monoclinic CdHg4As2I4 (P21) by HSE06 hybrid DFT => computed widest gap near the Fermi level 1.522 eV, computed gap between filled and empty levels 1.522 eV
monoclinic indium gallium aluminum antimonide (InGaAlSb3) (Cm), neutral vacant antimony site (Va_Sb) (next to 1 Al, 1 Ga and 2 In), 36-atom cell by r2SCAN meta-GGA => computed widest gap near the Fermi level 0.404 eV, computed gap between filled and empty levels 0.000 eV
monoclinic Ni3CuSn3 intermetallic (Cm) by r2SCAN+rVV10 => volume 16 Å³ per atom
2H-NbSe2 (P63/mmc), titanium dopant on a niobium site (Ti_Nb), 1 in 8 by r2SCAN+rVV10 (remark: doubtful) => spin polarisation near the Fermi level -35.03 %, net spin moment of the cell 0.657 μB, largest spin moment on one atom 0.650 μB